## pyrite-type SnO$_{2}$
GGA-PBEsol results
aggregate compressional wave velocity V$_{P}$: 6.866 km s⁻¹
isotropic aggregate V$_{S}$: 3.756 km s⁻¹
Debye temperature derived from elastic moduli: 557.8 K
experiment: SnO2 (cassiterite, P42/mnm): longitudinal speed of sound = 6.95 km/s (mean value for mineral); SnO2 (rutile, P42/mnm): transverse speed of sound = 3.818 km/s (298 K, Hill average from single-crystal constants, ultrasonic pulse), Debye temperature = 563 K